{"compound": "Ge2Lu2Mg", "space_group": "P4/mbm", "system": "r²SCAN geometry", "method": "r2SCAN + SOC + Boltzmann transport with a constant mean free path", "remark": "the same calculation in r2SCAN missed its lab check", "295 K ordinary Hall coeff. (low field, B along a, − for electrons, + for holes) [×10⁻¹⁰ m³/C]": -2.64, "RH (ordinary, B → 0, B ∥ c, T = 295 K, negative if electron-like) [×10⁻¹⁰ m³/C]": 16.8, "orientationally averaged weak-field ordinary Hall coefficient at 295 K [×10⁻¹⁰ m³/C]": 3.85}
{"compound": "AuCaCd", "space_group": "Pnma", "system": "at the r2SCAN equilibrium geometry, lattice constants ordered b < a < c", "method": "r2SCAN + SOC + Boltzmann transport with a constant mean free path", "remark": "the same calculation in r2SCAN missed its lab check; a component's sign depends on the scattering that is assumed", "295 K ordinary Hall coeff. (low field, B along a, − for electrons, + for holes) [×10⁻¹⁰ m³/C]": 3.13, "295 K ordinary Hall coeff. (low field, B along b, − for electrons, + for holes) [×10⁻¹⁰ m³/C]": -2.19, "RH (ordinary, B → 0, B ∥ c, T = 295 K, negative if electron-like) [×10⁻¹⁰ m³/C]": 2.75, "orientationally averaged weak-field ordinary Hall coefficient at 295 K [×10⁻¹⁰ m³/C]": 1.23}
{"compound": "rock-salt LuS", "space_group": "Fm-3m", "system": "r2SCAN structure", "method": "PBEsol + Boltzmann transport with a constant mean free path", "remark": "the same calculation in r2SCAN missed its lab check", "ordinary Hall effect (OHE) coefficient at 295 K (weak field, negative for electrons) [×10⁻¹⁰ m³/C]": -1.83}
{"compound": "alpha-CTa2", "space_group": "P-3m1", "system": "r²SCAN geometry", "method": "LAK + Boltzmann transport with a constant relaxation time", "remark": "the same calculation in r2SCAN missed its lab check on Hall coefficients for a constant mean free path", "295 K ordinary Hall coeff. (low field, B along a, − for electrons, + for holes) [×10⁻¹⁰ m³/C]": -21.3, "RH (ordinary, B → 0, B ∥ c, T = 295 K, negative if electron-like) [×10⁻¹⁰ m³/C]": -14.3, "orientationally averaged weak-field ordinary Hall coefficient at 295 K [×10⁻¹⁰ m³/C]": -19.0}
{"compound": "CuAl2-type RhZr2", "system": "r²SCAN geometry", "method": "LAK + Boltzmann transport with a constant relaxation time", "remark": "the same calculation in r2SCAN missed its lab check on Hall coefficients for a constant mean free path; the lattice has imaginary phonons at 295 K in one or more functionals", "295 K ordinary Hall coeff. (low field, B along a, − for electrons, + for holes) [×10⁻¹⁰ m³/C]": 1.78, "RH (ordinary, B → 0, B ∥ c, T = 295 K, negative if electron-like) [×10⁻¹⁰ m³/C]": -1.53, "orientationally averaged weak-field ordinary Hall coefficient at 295 K [×10⁻¹⁰ m³/C]": 0.678}
{"compound": "D023 InPd3", "system": "r²SCAN geometry", "method": "LAK + Boltzmann transport with a constant mean free path", "remark": "the same calculation in r2SCAN missed its lab check", "295 K ordinary Hall coeff. (low field, B along a, − for electrons, + for holes) [×10⁻¹⁰ m³/C]": 11.5, "RH (ordinary, B → 0, B ∥ c, T = 295 K, negative if electron-like) [×10⁻¹⁰ m³/C]": 2.10, "orientationally averaged weak-field ordinary Hall coefficient at 295 K [×10⁻¹⁰ m³/C]": 8.37}
{"compound": "rock salt BiLa", "system": "r²SCAN geometry", "method": "LAK + Boltzmann transport with a constant relaxation time", "remark": "the same calculation in r2SCAN missed its lab check on Hall coefficients for a constant mean free path; without dispersion, so weakly bound layers or chains may lie too far apart; its Fermi surface is small, so slight doping could change this greatly; the mean Hall coefficient's sign depends on the scattering that is assumed", "ordinary Hall effect (OHE) coefficient at 295 K (weak field, negative for electrons) [×10⁻¹⁰ m³/C]": -52.3}
{"compound": "NaCl-type BiLu", "method": "PBEsol + Boltzmann transport with electron-phonon scattering", "remark": "the same calculation in r2SCAN missed its lab check on Hall coefficients for a constant mean free path; without dispersion, so weakly bound layers or chains may lie too far apart", "ordinary Hall effect (OHE) coefficient at 295 K (weak field, negative for electrons) [×10⁻¹⁰ m³/C]": 14.8, "295 K carrier Hall mobility (phonon scattering only) [cm²/Vs]": 74}
{"compound": "P2Ti", "space_group": "Pnma", "system": "at the r2SCAN equilibrium geometry, lattice constants ordered b < a < c", "method": "r2SCAN + Boltzmann transport with a constant mean free path", "remark": "this method missed its lab check; so anisotropic that a polycrystal's value can lie far from the mean", "295 K ordinary Hall coeff. (low field, B along a, − for electrons, + for holes) [×10⁻¹⁰ m³/C]": 0.517, "295 K ordinary Hall coeff. (low field, B along b, − for electrons, + for holes) [×10⁻¹⁰ m³/C]": -23.7, "RH (ordinary, B → 0, B ∥ c, T = 295 K, negative if electron-like) [×10⁻¹⁰ m³/C]": -13.7, "orientationally averaged weak-field ordinary Hall coefficient at 295 K [×10⁻¹⁰ m³/C]": -12.3}
{"compound": "B19 IrW", "system": "at the r2SCAN equilibrium geometry, lattice constants ordered b < a < c", "method": "LAK + Boltzmann transport with a constant mean free path", "remark": "the same calculation in r2SCAN missed its lab check", "295 K ordinary Hall coeff. (low field, B along a, − for electrons, + for holes) [×10⁻¹⁰ m³/C]": 1.83, "295 K ordinary Hall coeff. (low field, B along b, − for electrons, + for holes) [×10⁻¹⁰ m³/C]": 1.76, "RH (ordinary, B → 0, B ∥ c, T = 295 K, negative if electron-like) [×10⁻¹⁰ m³/C]": 0.555, "orientationally averaged weak-field ordinary Hall coefficient at 295 K [×10⁻¹⁰ m³/C]": 1.38}
{"compound": "NiPTa", "space_group": "Pnma", "system": "at the r2SCAN equilibrium geometry, lattice constants ordered b < a < c", "method": "PBEsol + Boltzmann transport with a constant mean free path", "remark": "the same calculation in r2SCAN missed its lab check", "295 K ordinary Hall coeff. (low field, B along a, − for electrons, + for holes) [×10⁻¹⁰ m³/C]": 16.8, "295 K ordinary Hall coeff. (low field, B along b, − for electrons, + for holes) [×10⁻¹⁰ m³/C]": 26.4, "RH (ordinary, B → 0, B ∥ c, T = 295 K, negative if electron-like) [×10⁻¹⁰ m³/C]": -14.0, "orientationally averaged weak-field ordinary Hall coefficient at 295 K [×10⁻¹⁰ m³/C]": 9.74}
{"compound": "GePtZr", "space_group": "Pnma", "system": "at the r2SCAN equilibrium geometry, lattice constants ordered b < a < c", "method": "r2SCAN + SOC + Boltzmann transport with a constant mean free path", "remark": "the same calculation in r2SCAN missed its lab check; its Fermi surface is small, so slight doping could change this greatly", "295 K ordinary Hall coeff. (low field, B along a, − for electrons, + for holes) [×10⁻¹⁰ m³/C]": -271, "295 K ordinary Hall coeff. (low field, B along b, − for electrons, + for holes) [×10⁻¹⁰ m³/C]": 39.7, "RH (ordinary, B → 0, B ∥ c, T = 295 K, negative if electron-like) [×10⁻¹⁰ m³/C]": 125, "orientationally averaged weak-field ordinary Hall coefficient at 295 K [×10⁻¹⁰ m³/C]": -35.7}
{"compound": "cubic Laves phase Cr2Ta", "method": "r2SCAN + Boltzmann transport with electron-phonon scattering", "remark": "this method missed its lab check on Hall coefficients for a constant mean free path", "ordinary Hall effect (OHE) coefficient at 295 K (weak field, negative for electrons) [×10⁻¹⁰ m³/C]": 2.85, "295 K carrier Hall mobility (phonon scattering only) [cm²/Vs]": 7.8}
{"compound": "B4LuRh4", "space_group": "P42/nmc", "system": "r²SCAN geometry", "method": "PBEsol + Boltzmann transport with a constant relaxation time", "remark": "the same calculation in r2SCAN missed its lab check on Hall coefficients for a constant mean free path", "295 K ordinary Hall coeff. (low field, B along a, − for electrons, + for holes) [×10⁻¹⁰ m³/C]": -0.456, "RH (ordinary, B → 0, B ∥ c, T = 295 K, negative if electron-like) [×10⁻¹⁰ m³/C]": -2.12, "orientationally averaged weak-field ordinary Hall coefficient at 295 K [×10⁻¹⁰ m³/C]": -1.01}
{"compound": "TaReSi", "space_group": "P-62m", "system": "r2SCAN structure", "method": "PBEsol + Boltzmann transport with a constant relaxation time", "remark": "the same calculation in r2SCAN missed its lab check on Hall coefficients for a constant mean free path; the mean Hall coefficient's sign depends on the scattering that is assumed; may not be converged", "295 K ordinary Hall coeff. (low field, B along a, − for electrons, + for holes) [×10⁻¹⁰ m³/C]": -1.31, "RH (ordinary, B → 0, B ∥ c, T = 295 K, negative if electron-like) [×10⁻¹⁰ m³/C]": -1.74, "orientationally averaged weak-field ordinary Hall coefficient at 295 K [×10⁻¹⁰ m³/C]": -1.45}
{"compound": "HgPd5Se", "space_group": "P4/mmm", "system": "r²SCAN geometry", "method": "LAK + Boltzmann transport with a constant relaxation time", "remark": "the same calculation in r2SCAN missed its lab check on Hall coefficients for a constant mean free path; a component's sign depends on the scattering that is assumed", "295 K ordinary Hall coeff. (low field, B along a, − for electrons, + for holes) [×10⁻¹⁰ m³/C]": 7.10, "RH (ordinary, B → 0, B ∥ c, T = 295 K, negative if electron-like) [×10⁻¹⁰ m³/C]": 2.92, "orientationally averaged weak-field ordinary Hall coefficient at 295 K [×10⁻¹⁰ m³/C]": 5.71}